Computed values

Compound, System, Theory, "Distance from the Sn atom to its nearest neighbour, Zn (charge 0) [Å]", Displacement of the Sn atom from the lattice site (charge 0) [Å], "Distance from the Sn atom to its nearest neighbour, Zn (charge -1) [Å]", Displacement of the Sn atom from the lattice site (charge -1) [Å], "Distance from the Sn atom to its nearest neighbour, Zn (charge -2) [Å]", Displacement of the Sn atom from the lattice site (charge -2) [Å]
cubic zinc(II) selenide, tin substitutional on selenium, HSE06, 2.53, 0.06, 2.47, 0.06, 2.45, 0.05